Relaxed structures from a DFT study of interstitial Cu at the Σ7 (21-30) twin boundary in WC-type TaN

They can include metastable forms and reference structures, such as a clean host or a free molecule. Learned potentials proposed many of the starting structures, and made any amorphous part.

A periodic cell (1 Cu, 104 N and 104 Ta atoms), relaxed in r2SCAN with the first 28 atoms held:
209
Lattice="5.7695 7.7693 0 -5.7695 7.7693 0 0 0 26.0802" pbc="T T T"
Ta -1.442 2.831 0.333
Ta 1.442 2.83 0.333
Ta -1.442 10.6 0.333
Ta 1.442 10.6 0.333
N -1.442 4.855 1.131
N 1.442 4.854 1.131
N -1.442 12.624 1.131
N 1.442 12.624 1.131
Ta -4.327 6.792 1.42
Ta -1.442 6.792 1.42
Ta 1.442 6.791 1.42
Ta 4.327 6.792 1.42
Ta -1.442 5.157 24.476
Ta 1.442 5.157 24.476
Ta -1.442 12.926 24.476
Ta 1.442 12.926 24.476
N -4.327 9.416 24.721
N -1.442 9.416 24.721
N 1.442 9.416 24.721
N 4.327 9.416 24.721
Ta 0 0.163 25.132
N 0 3.783 25.09
Ta -2.885 7.933 25.132
Ta 0 7.933 25.132
Ta 2.885 7.933 25.132
N -2.885 11.553 25.09
N 0 11.553 25.09
N 2.885 11.553 25.09
N -1.443 2.612 2.391
N 1.443 2.612 2.391
N -1.442 10.382 2.392
N 1.442 10.382 2.392
Ta -2.885 4.205 2.537
Ta 0 4.204 2.536
Ta 2.885 4.205 2.537
Ta 0 11.974 2.538
N -4.327 7.656 3.28
N -1.442 7.657 3.28
N 1.442 7.657 3.28
N 4.327 7.656 3.28
Ta 0 1.472 3.468
Ta -2.885 9.242 3.469
Ta 0 9.242 3.47
Ta 2.885 9.242 3.469
N -1.443 4.835 4.134
N 1.443 4.835 4.134
N -1.442 12.604 4.137
N 1.442 12.604 4.137
Ta -2.885 6.496 4.412
Ta 0 6.497 4.411
Ta 2.885 6.496 4.412
Ta 0 14.265 4.413
N -1.443 2.036 5.083
N 1.443 2.036 5.083
N -1.441 9.806 5.087
N 1.442 9.806 5.087
Ta 0 3.716 5.404
Ta -2.883 11.486 5.409
Ta 0 11.485 5.414
Ta 2.884 11.486 5.409
N -4.327 7.04 6.032
N -1.442 7.042 6.031
N 1.443 7.042 6.031
N 4.327 7.04 6.032
Ta 0 0.937 6.357
Ta -2.884 8.708 6.359
Ta 0 8.71 6.362
Ta 2.885 8.708 6.359
N -1.444 4.273 6.985
N 1.445 4.273 6.985
N -1.44 12.041 6.999
N 1.44 12.041 6.999
Ta -2.885 5.943 7.312
Ta 0 5.946 7.308
Ta 2.886 5.943 7.312
Ta 0 13.709 7.318
N -4.326 9.273 7.954
N -1.442 9.276 7.966
N 1.442 9.276 7.966
N 4.327 9.273 7.954
Ta 0 3.17 8.277
Ta -2.879 10.943 8.294
Ta 0 10.94 8.315
Ta 2.88 10.943 8.294
N -4.326 6.486 8.908
N -1.44 6.495 8.905
N 1.441 6.495 8.905
N 4.327 6.486 8.908
Ta 0 0.385 9.238
Ta -2.882 8.159 9.239
Ta 0 8.164 9.245
Ta 2.883 8.16 9.239
N -1.443 3.884 9.658
N 1.444 3.884 9.658
N -1.439 11.604 9.732
N 1.44 11.604 9.732
Ta -2.89 5.369 10.24
Ta 0 5.383 10.216
Ta 2.891 5.369 10.24
Ta 0 13.13 10.251
N -4.314 8.472 10.755
N -1.438 8.478 10.768
N 1.439 8.478 10.768
N 4.315 8.472 10.755
Ta -1.511 2.63 11.214
Ta 1.512 2.63 11.214
Ta -1.429 10.376 11.386
Ta 1.431 10.376 11.386
N -4.33 6.12 11.672
N -1.441 6.109 11.67
N 1.442 6.109 11.67
N 4.331 6.12 11.672
N -2.875 3.968 12.026
N 0.001 3.963 11.996
N 2.875 3.968 12.026
N 0 11.752 12.042
Ta -2.878 7.6 12.084
Ta 0.001 7.597 12.087
Ta 2.879 7.6 12.084
Ta 0.001 15.377 12.093
Cu 0.001 2.317 13.123
Ta -1.449 4.923 13.36
Ta 1.45 4.923 13.36
Ta -1.443 12.697 13.366
Ta 1.444 12.697 13.367
N -1.446 10.675 14.189
N 1.448 10.675 14.189
N -1.466 2.853 14.302
N 1.468 2.853 14.302
Ta -4.251 8.646 14.543
Ta 4.252 8.646 14.543
Ta -1.434 8.734 14.473
Ta 1.436 8.734 14.472
N -1.444 5.158 15.443
N 1.444 5.158 15.443
N -1.442 12.929 15.446
N 1.443 12.929 15.446
Ta -2.875 11.336 15.617
Ta 0.001 11.334 15.595
Ta 2.876 11.335 15.617
Ta 0.001 3.575 15.661
N -4.323 7.856 16.397
N -1.437 7.878 16.351
N 1.438 7.878 16.351
N 4.324 7.856 16.397
Ta 0 6.297 16.543
Ta -2.879 6.287 16.554
Ta 2.88 6.287 16.554
Ta 0 14.05 16.557
N -1.443 2.936 17.23
N 1.444 2.936 17.23
N -1.442 10.706 17.207
N 1.443 10.706 17.207
Ta 0 1.27 17.508
Ta -2.881 9.04 17.497
Ta 0 9.043 17.483
Ta 2.882 9.04 17.497
N -1.442 5.732 18.165
N 1.443 5.732 18.165
N -1.443 13.495 18.169
N 1.444 13.495 18.169
Ta -2.885 4.053 18.495
Ta 0 4.056 18.501
Ta 2.886 4.053 18.495
Ta 0 11.819 18.489
N -4.325 8.499 19.117
N -1.441 8.5 19.109
N 1.442 8.5 19.109
N 4.326 8.499 19.117
Ta -2.884 6.832 19.44
Ta 0 6.834 19.436
Ta 2.884 6.832 19.44
Ta 0 14.599 19.442
N -1.443 3.504 20.083
N 1.443 3.504 20.083
N -1.441 11.271 20.079
N 1.442 11.271 20.079
Ta 0 1.833 20.399
Ta -2.884 9.602 20.395
Ta 0 9.602 20.392
Ta 2.884 9.602 20.395
N -4.327 6.267 21.04
N -1.442 6.268 21.039
N 1.442 6.268 21.039
N 4.327 6.267 21.04
Ta -2.885 4.607 21.389
Ta 0 4.608 21.39
Ta 2.885 4.607 21.389
Ta 0 12.375 21.388
N -4.327 9.06 21.981
N -1.442 9.06 21.98
N 1.442 9.06 21.979
N 4.327 9.059 21.981
Ta -2.884 7.384 22.31
Ta 0 7.384 22.309
Ta 2.884 7.384 22.31
Ta 0 15.152 22.311
N -1.443 3.951 22.808
N 1.442 3.951 22.809
N -1.442 11.72 22.808
N 1.442 11.72 22.808
Ta 0 2.42 23.317
Ta -2.885 10.189 23.317
Ta 0 10.188 23.316
Ta 2.885 10.189 23.317
N -4.327 7.047 23.823
N -1.442 7.047 23.823
N 1.442 7.047 23.823
N 4.327 7.047 23.823

A periodic cell (1 Cu, 104 N and 104 Ta atoms), relaxed in r2SCAN with the first 28 atoms held:
209
Lattice="5.7695 7.7693 0 -5.7695 7.7693 0 0 0 26.0802" pbc="T T T"
Ta -1.442 2.831 0.333
Ta 1.442 2.83 0.333
Ta -1.442 10.6 0.333
Ta 1.442 10.6 0.333
N -1.442 4.855 1.131
N 1.442 4.854 1.131
N -1.442 12.624 1.131
N 1.442 12.624 1.131
Ta -4.327 6.792 1.42
Ta -1.442 6.792 1.42
Ta 1.442 6.791 1.42
Ta 4.327 6.792 1.42
Ta -1.442 5.157 24.476
Ta 1.442 5.157 24.476
Ta -1.442 12.926 24.476
Ta 1.442 12.926 24.476
N -4.327 9.416 24.721
N -1.442 9.416 24.721
N 1.442 9.416 24.721
N 4.327 9.416 24.721
Ta 0 0.163 25.132
N 0 3.783 25.09
Ta -2.885 7.933 25.132
Ta 0 7.933 25.132
Ta 2.885 7.933 25.132
N -2.885 11.553 25.09
N 0 11.553 25.09
N 2.885 11.553 25.09
N -1.442 2.606 2.391
N 1.442 2.606 2.391
N -1.442 10.375 2.391
N 1.443 10.375 2.391
Ta -2.885 4.199 2.539
Ta 0 4.199 2.539
Ta 2.885 4.199 2.539
Ta 0 11.968 2.539
N -4.327 7.646 3.283
N -1.442 7.646 3.283
N 1.443 7.646 3.282
N 4.327 7.646 3.283
Ta 0 1.462 3.47
Ta -2.885 9.231 3.469
Ta 0 9.231 3.469
Ta 2.885 9.231 3.469
N -1.442 4.82 4.139
N 1.443 4.82 4.138
N -1.442 12.59 4.138
N 1.442 12.59 4.139
Ta -2.885 6.482 4.414
Ta 0 6.481 4.414
Ta 2.885 6.482 4.414
Ta 0 14.251 4.415
N -1.442 2.02 5.087
N 1.442 2.019 5.087
N -1.442 9.789 5.086
N 1.443 9.789 5.086
Ta 0 3.697 5.414
Ta -2.885 11.467 5.414
Ta 0 11.467 5.414
Ta 2.885 11.467 5.414
N -4.328 7.02 6.033
N -1.443 7.02 6.031
N 1.443 7.02 6.031
N 4.328 7.02 6.033
Ta 0 0.917 6.361
Ta -2.885 8.687 6.359
Ta 0 8.688 6.358
Ta 2.885 8.687 6.359
N -1.443 4.246 7
N 1.443 4.246 7
N -1.441 12.016 7.001
N 1.442 12.015 7.001
Ta -2.886 5.916 7.315
Ta 0 5.916 7.313
Ta 2.886 5.916 7.315
Ta 0 13.685 7.317
N -4.328 9.248 7.961
N -1.444 9.25 7.958
N 4.328 9.248 7.962
N 1.444 9.25 7.959
Ta 0 3.141 8.308
Ta -2.884 10.91 8.308
Ta 0.001 10.911 8.31
Ta 2.884 10.91 8.309
N -4.328 6.455 8.905
N -1.445 6.457 8.897
N 1.446 6.457 8.897
N 4.328 6.456 8.906
Ta 0 0.359 9.237
Ta -2.888 8.131 9.232
Ta 0 8.132 9.224
Ta 2.887 8.132 9.235
N -1.445 3.803 9.724
N 1.446 3.803 9.721
N -1.439 11.566 9.729
N 1.441 11.565 9.731
Ta -2.89 5.332 10.237
Ta 0 5.335 10.234
Ta 2.891 5.333 10.235
Ta 0.001 13.097 10.248
N -1.454 8.468 10.737
N 1.453 8.469 10.741
N -4.324 8.449 10.756
N 4.322 8.452 10.759
Ta -1.444 2.58 11.369
Ta 1.445 2.577 11.361
Ta -1.432 10.357 11.394
Ta 1.435 10.359 11.398
N -1.457 6.083 11.631
N 1.459 6.079 11.627
N -4.325 6.098 11.659
N 4.325 6.097 11.66
N -2.9 3.938 12.02
N 0.001 3.932 12.022
N 2.906 3.931 12.014
Ta -0.002 7.589 12.015
N 0.001 11.73 12.034
Ta -2.884 7.585 12.078
Ta 2.883 7.583 12.082
Ta -0.001 15.351 12.07
Ta 1.478 4.837 13.293
Ta -1.471 4.856 13.306
Ta -1.437 12.696 13.361
Ta 1.439 12.701 13.363
N -1.439 2.901 14.204
N 1.441 2.895 14.206
N -1.433 10.699 14.194
N 1.435 10.709 14.191
Cu 0.065 6.654 14.263
Ta -4.332 8.726 14.466
Ta 4.338 8.732 14.466
Ta -1.466 8.777 14.485
Ta 1.481 8.791 14.492
N -1.424 5.195 15.43
N 1.418 5.203 15.422
N -1.448 12.953 15.433
N 1.447 12.954 15.435
Ta 0 3.59 15.601
Ta -2.887 11.366 15.594
Ta 0 11.356 15.604
Ta 2.889 11.367 15.597
N -4.326 7.899 16.348
N 4.327 7.9 16.348
N -1.452 7.915 16.386
N 1.455 7.919 16.389
Ta -2.885 6.319 16.543
Ta 2.885 6.32 16.542
Ta 0 14.087 16.533
Ta -0.003 6.328 16.672
N -1.439 2.96 17.201
N 1.44 2.961 17.2
N -1.445 10.733 17.203
N 1.445 10.734 17.204
Ta 0 1.295 17.481
Ta -2.887 9.066 17.485
Ta 0 9.075 17.495
Ta 2.888 9.067 17.487
N -1.456 5.744 18.186
N 1.454 5.745 18.184
N -1.442 13.521 18.156
N 1.441 13.521 18.156
Ta -2.886 4.073 18.487
Ta 0 4.061 18.498
Ta 2.886 4.073 18.486
Ta 0 11.845 18.485
N -4.328 8.519 19.104
N -1.447 8.523 19.115
N 1.447 8.523 19.115
N 4.328 8.518 19.104
Ta -2.889 6.851 19.438
Ta 2.888 6.851 19.438
Ta 0 14.619 19.43
Ta 0 6.853 19.46
N -1.444 3.516 20.079
N 1.444 3.516 20.078
N -1.443 11.289 20.075
N 1.442 11.289 20.076
Ta 0 1.845 20.391
Ta -2.885 9.617 20.392
Ta 0 9.62 20.395
Ta 2.885 9.617 20.392
N -4.328 6.28 21.035
N -1.446 6.279 21.043
N 1.445 6.279 21.043
N 4.328 6.28 21.035
Ta -2.886 4.618 21.387
Ta 0 4.617 21.392
Ta 2.886 4.618 21.387
Ta 0 12.388 21.385
N -4.328 9.068 21.978
N -1.443 9.07 21.98
N 1.443 9.07 21.98
N 4.328 9.068 21.978
Ta -2.886 7.392 22.309
Ta 0 7.393 22.313
Ta 2.886 7.392 22.309
Ta 0 15.161 22.306
N -1.443 3.956 22.807
N 1.443 3.956 22.807
N -1.442 11.727 22.806
N 1.442 11.727 22.806
Ta 0 2.423 23.316
Ta -2.885 10.194 23.316
Ta 0 10.194 23.315
Ta 2.884 10.194 23.316
N -4.328 7.048 23.822
N -1.444 7.049 23.823
N 1.444 7.049 23.823
N 4.328 7.048 23.822

A periodic cell (1 Cu, 104 N and 104 Ta atoms), relaxed in r2SCAN with the first 28 atoms held:
209
Lattice="5.7695 7.7693 0 -5.7695 7.7693 0 0 0 26.0802" pbc="T T T"
Ta -1.442 2.831 0.333
Ta 1.442 2.83 0.333
Ta -1.442 10.6 0.333
Ta 1.442 10.6 0.333
N -1.442 4.855 1.131
N 1.442 4.854 1.131
N -1.442 12.624 1.131
N 1.442 12.624 1.131
Ta -4.327 6.792 1.42
Ta -1.442 6.792 1.42
Ta 1.442 6.791 1.42
Ta 4.327 6.792 1.42
Ta -1.442 5.157 24.476
Ta 1.442 5.157 24.476
Ta -1.442 12.926 24.476
Ta 1.442 12.926 24.476
N -4.327 9.416 24.721
N -1.442 9.416 24.721
N 1.442 9.416 24.721
N 4.327 9.416 24.721
Ta 0 0.163 25.132
N 0 3.783 25.09
Ta -2.885 7.933 25.132
Ta 0 7.933 25.132
Ta 2.885 7.933 25.132
N -2.885 11.553 25.09
N 0 11.553 25.09
N 2.885 11.553 25.09
N -1.442 2.615 2.392
N 1.442 2.615 2.391
N -1.442 10.384 2.391
N 1.444 10.385 2.392
Ta -2.884 4.208 2.539
Ta 0 4.207 2.538
Ta 2.885 4.207 2.536
Ta 0.001 11.976 2.537
N -4.326 7.659 3.279
N -1.442 7.659 3.279
N 1.443 7.66 3.278
N 4.328 7.66 3.279
Ta 0.001 1.475 3.469
Ta -2.884 9.244 3.467
Ta 0.001 9.245 3.467
Ta 2.886 9.245 3.469
N -1.442 4.838 4.137
N 1.443 4.839 4.134
N -1.441 12.608 4.134
N 1.444 12.607 4.137
Ta -2.884 6.499 4.414
Ta 0.001 6.5 4.412
Ta 2.886 6.501 4.41
Ta 0.001 14.27 4.412
N -1.441 2.042 5.086
N 1.442 2.042 5.083
N -1.441 9.811 5.081
N 1.444 9.812 5.085
Ta 0 3.721 5.41
Ta -2.884 11.491 5.405
Ta 0.002 11.491 5.408
Ta 2.886 11.49 5.416
N -4.326 7.044 6.032
N -1.442 7.043 6.031
N 1.443 7.047 6.028
N 4.329 7.048 6.029
Ta 0.001 0.946 6.359
Ta -2.884 8.711 6.354
Ta 0.001 8.715 6.355
Ta 2.887 8.718 6.359
N -1.444 4.276 7.004
N 1.44 4.279 6.989
N -1.437 12.049 6.986
N 1.447 12.045 7.002
Ta -2.884 5.943 7.322
Ta -0.001 5.946 7.313
Ta 2.887 5.954 7.305
Ta 0.003 13.716 7.314
N -1.445 9.28 7.945
N -4.327 9.28 7.951
N 1.445 9.286 7.958
N 4.332 9.287 7.965
Ta 0.001 3.189 8.303
Ta -2.884 10.949 8.281
Ta 2.887 10.947 8.32
Ta 0.003 10.956 8.295
N -4.327 6.485 8.912
N -1.443 6.486 8.909
N 1.444 6.505 8.895
N 4.332 6.504 8.9
Ta 0.002 0.395 9.233
Ta -2.885 8.155 9.224
Ta 0.002 8.159 9.217
Ta 2.888 8.176 9.233
N -1.437 3.844 9.749
N 1.455 3.901 9.684
N 1.446 11.607 9.746
N -1.454 11.665 9.677
Ta 2.888 5.413 10.194
Ta -2.883 5.366 10.268
Ta 0.002 5.386 10.258
Ta 0.002 13.133 10.251
N -4.345 8.476 10.748
N -1.431 8.464 10.729
N 1.445 8.489 10.745
N 4.339 8.498 10.763
Ta 1.379 2.623 11.207
Ta -1.38 10.372 11.189
Ta -1.44 2.629 11.409
Ta 1.455 10.379 11.402
N -4.328 6.12 11.689
N -1.46 6.138 11.699
N 1.495 6.096 11.687
N 4.296 6.074 11.68
N -2.879 3.983 12.074
N 0.044 3.984 12.068
Ta -2.9 7.647 12.083
Ta 0.012 7.628 12.059
Ta 2.902 7.63 12.059
N -0.038 11.718 12.051
Ta -0.014 15.367 12.075
Cu -2.877 10.371 13.08
Ta -1.441 4.953 13.405
Ta 1.41 5.009 13.445
Ta -1.441 12.696 13.393
Ta 1.435 12.68 13.376
N 0.025 6.92 14.096
N -1.431 2.906 14.194
N 1.43 10.648 14.201
N 1.41 2.893 14.299
N -1.411 10.62 14.312
Ta 1.442 8.673 14.444
Ta -1.397 8.607 14.485
Ta -4.367 8.682 14.516
Ta 4.316 8.731 14.472
N -1.472 5.108 15.487
N 1.465 5.114 15.515
N -1.44 12.913 15.464
N 1.436 12.908 15.451
Ta -0.012 3.548 15.641
Ta 0.007 11.308 15.624
Ta 2.876 11.306 15.599
Ta -2.88 11.321 15.678
N -4.33 7.854 16.372
N -1.462 7.852 16.393
N 1.458 7.869 16.374
N 4.326 7.87 16.352
Ta 0 6.296 16.502
Ta -2.89 6.269 16.564
Ta 2.887 6.288 16.563
Ta -0.004 14.049 16.553
N -1.444 2.922 17.222
N 1.438 2.925 17.244
N -1.442 10.693 17.238
N 1.441 10.691 17.215
Ta -0.003 1.259 17.497
Ta -2.889 9.028 17.5
Ta 0 9.023 17.493
Ta 2.885 9.034 17.485
N -1.442 5.72 18.165
N 1.438 5.727 18.17
N -1.441 13.494 18.172
N 1.44 13.488 18.169
Ta -2.886 4.042 18.495
Ta 2.883 4.048 18.512
Ta -0.003 4.053 18.499
Ta 0 11.813 18.5
N -4.329 8.491 19.114
N -1.443 8.491 19.116
N 1.44 8.493 19.112
N 4.327 8.493 19.111
Ta -2.885 6.822 19.441
Ta -0.001 6.825 19.434
Ta 2.883 6.827 19.441
Ta -0.001 14.594 19.441
N -1.443 3.497 20.082
N 1.439 3.497 20.087
N -1.442 11.266 20.087
N 1.442 11.265 20.082
Ta -0.001 1.827 20.396
Ta -2.886 9.595 20.398
Ta -0.001 9.595 20.395
Ta 2.884 9.596 20.393
N -4.328 6.262 21.041
N -1.443 6.262 21.041
N 1.44 6.264 21.041
N 4.327 6.264 21.042
Ta -2.885 4.602 21.389
Ta -0.001 4.604 21.39
Ta 2.884 4.604 21.393
Ta 0 12.372 21.391
N -4.328 9.056 21.982
N -1.443 9.055 21.982
N 1.442 9.056 21.981
N 4.326 9.056 21.981
Ta -2.885 7.38 22.311
Ta -0.001 7.38 22.309
Ta 2.884 7.381 22.31
Ta -0.001 15.15 22.311
N -1.443 3.948 22.809
N 1.441 3.948 22.81
N -1.443 11.717 22.81
N 1.442 11.717 22.809
Ta 0 2.418 23.317
Ta -2.885 10.187 23.317
Ta 0 10.187 23.317
Ta 2.885 10.187 23.316
N -4.327 7.046 23.824
N -1.442 7.046 23.824
N 1.442 7.047 23.824
N 4.327 7.047 23.824

A periodic cell (104 N and 104 Ta atoms), relaxed in r2SCAN with the first 28 atoms held:
208
Lattice="5.7695 7.7693 0 -5.7695 7.7693 0 0 0 26.0802" pbc="T T T"
Ta -1.442 2.831 0.333
Ta 1.442 2.83 0.333
Ta -1.442 10.6 0.333
Ta 1.442 10.6 0.333
N -1.442 4.855 1.131
N 1.442 4.854 1.131
N -1.442 12.624 1.131
N 1.442 12.624 1.131
Ta -4.327 6.792 1.42
Ta -1.442 6.792 1.42
Ta 1.442 6.791 1.42
Ta 4.327 6.792 1.42
Ta -1.442 5.157 24.476
Ta 1.442 5.157 24.476
Ta -1.442 12.926 24.476
Ta 1.442 12.926 24.476
N -4.327 9.416 24.721
N -1.442 9.416 24.721
N 1.442 9.416 24.721
N 4.327 9.416 24.721
Ta 0 0.163 25.132
N 0 3.783 25.09
Ta -2.885 7.933 25.132
Ta 0 7.933 25.132
Ta 2.885 7.933 25.132
N -2.885 11.553 25.09
N 0 11.553 25.09
N 2.885 11.553 25.09
N -1.442 2.613 2.4
N 1.443 2.613 2.4
N -1.442 10.382 2.4
N 1.443 10.382 2.399
Ta -2.884 4.206 2.548
Ta 0 4.205 2.548
Ta 2.885 4.205 2.549
Ta 0 11.975 2.548
N -4.327 7.655 3.291
N -1.442 7.655 3.29
N 1.443 7.655 3.29
N 4.328 7.655 3.291
Ta 0.001 1.473 3.488
Ta -2.884 9.242 3.487
Ta 0.001 9.242 3.486
Ta 2.886 9.242 3.486
N -1.441 4.833 4.154
N 1.443 4.833 4.154
N -1.442 12.603 4.154
N 1.443 12.603 4.154
Ta -2.884 6.495 4.432
Ta 0.001 6.495 4.432
Ta 2.886 6.495 4.432
Ta 0.001 14.265 4.433
N -1.44 2.038 5.107
N 1.443 2.038 5.108
N -1.442 9.807 5.107
N 1.443 9.807 5.105
Ta 0.001 3.716 5.438
Ta -2.884 11.486 5.439
Ta 0.001 11.486 5.437
Ta 2.886 11.486 5.438
N -4.326 7.039 6.056
N -1.442 7.038 6.054
N 1.444 7.039 6.053
N 4.329 7.04 6.055
Ta 0.001 0.941 6.386
Ta -2.884 8.708 6.383
Ta 0.001 8.71 6.381
Ta 2.887 8.711 6.381
N -1.44 4.267 7.033
N 1.444 4.268 7.036
N -1.441 12.037 7.035
N 1.443 12.036 7.031
Ta -2.885 5.939 7.347
Ta 0 5.937 7.344
Ta 2.887 5.941 7.345
Ta 0.002 13.707 7.348
N -4.326 9.279 7.992
N -1.446 9.278 7.985
N 1.444 9.281 7.982
N 4.335 9.282 7.99
Ta -0.005 10.944 8.349
Ta 2.887 10.939 8.346
Ta 0.009 3.179 8.357
Ta -2.884 10.936 8.354
N -4.327 6.482 8.938
N -1.444 6.483 8.934
N 1.443 6.489 8.927
N 4.333 6.486 8.935
Ta 0.001 8.156 9.243
Ta 0.003 0.393 9.261
Ta -2.886 8.159 9.253
Ta 2.888 8.169 9.253
N -1.433 3.826 9.783
N 1.469 3.829 9.82
N -1.467 11.587 9.813
N 1.441 11.586 9.78
Ta -2.885 5.354 10.286
Ta 0.006 5.373 10.291
Ta 2.888 5.378 10.259
Ta -0.005 13.114 10.287
N -4.335 8.519 10.781
N -1.443 8.504 10.758
N 1.441 8.514 10.754
N 4.343 8.524 10.774
Ta -1.423 2.642 11.474
Ta 1.451 2.611 11.489
Ta -1.457 10.352 11.475
Ta 1.439 10.388 11.47
N -4.335 6.132 11.693
N 1.494 6.13 11.698
N 4.299 6.108 11.694
N -1.457 6.153 11.701
N -2.879 4.002 12.074
N 0.017 4.045 12.076
Ta -2.903 7.631 12.079
Ta 0.007 7.642 12.07
Ta 2.901 7.652 12.067
N -0.016 11.768 12.059
Ta -0.008 15.385 12.089
Ta -1.447 4.98 13.406
Ta 1.414 5.038 13.439
Ta -1.444 12.731 13.388
Ta 1.431 12.703 13.38
N -1.437 2.924 14.149
N 1.46 2.971 14.067
N 0.017 6.95 14.104
N -1.465 10.692 14.084
N 1.433 10.661 14.155
Ta -1.432 8.703 14.425
Ta 1.433 8.687 14.437
Ta -4.311 8.779 14.443
Ta 4.326 8.751 14.458
N -1.443 12.909 15.445
N 1.431 12.903 15.44
N -1.473 5.108 15.473
N 1.469 5.113 15.493
Ta 0.002 3.551 15.578
Ta -2.88 11.313 15.558
Ta -0.009 11.302 15.562
Ta 2.874 11.308 15.573
N -4.329 7.881 16.307
N -1.466 7.878 16.34
N 4.33 7.877 16.324
N 1.461 7.877 16.354
Ta -2.89 6.284 16.525
Ta -0.003 6.31 16.459
Ta 2.887 6.291 16.535
Ta -0.002 14.057 16.516
N -1.44 2.928 17.189
N 1.439 2.928 17.182
N -1.446 10.695 17.177
N 1.438 10.695 17.184
Ta -0.001 1.268 17.459
Ta -2.889 9.038 17.453
Ta -0.002 9.032 17.46
Ta 2.886 9.039 17.463
N -1.444 5.73 18.133
N 1.441 5.729 18.139
N -1.442 13.496 18.14
N 1.439 13.497 18.137
Ta -2.886 4.049 18.468
Ta 2.882 4.047 18.466
Ta -0.001 4.057 18.461
Ta -0.002 11.816 18.464
N -4.329 8.497 19.082
N -1.444 8.497 19.085
N 1.44 8.497 19.089
N 4.328 8.497 19.086
Ta -2.885 6.829 19.413
Ta -0.002 6.83 19.408
Ta 2.883 6.829 19.417
Ta -0.001 14.599 19.414
N -1.442 3.502 20.058
N 1.44 3.501 20.056
N -1.444 11.27 20.056
N 1.441 11.271 20.058
Ta -0.001 1.832 20.373
Ta -2.886 9.6 20.372
Ta -0.002 9.6 20.373
Ta 2.884 9.601 20.374
N -4.328 6.267 21.021
N -1.443 6.267 21.02
N 1.441 6.267 21.022
N 4.327 6.266 21.022
Ta -2.885 4.606 21.371
Ta -0.001 4.607 21.369
Ta 2.884 4.606 21.371
Ta -0.001 12.375 21.37
N -4.328 9.059 21.966
N -1.444 9.059 21.966
N 1.442 9.059 21.967
N 4.327 9.059 21.966
Ta -2.885 7.384 22.297
Ta -0.001 7.383 22.296
Ta 2.884 7.384 22.298
Ta 0 15.153 22.297
N -1.443 3.953 22.798
N 1.441 3.953 22.798
N -1.443 11.722 22.799
N 1.442 11.722 22.799
Ta 0 2.421 23.307
Ta -2.885 10.19 23.307
Ta 0 10.189 23.307
Ta 2.885 10.19 23.308
N -4.327 7.046 23.815
N -1.442 7.046 23.815
N 1.442 7.046 23.815
N 4.327 7.046 23.815
